Simulation summary

Compound  Symmetry  Method  Remark  Energy of mixing from BaAl2O4 and BaGa2O4 in the C2 structure [meV/atom]
Ba2Al3GaO8  P1  rev-vdW-DF2  doubtful: it includes the strain energy of another functional's geometry  4.280
Ga3AlBa2O8  P1  r2SCAN  doubtful: the cell and its end members may not have kept one structure  4.672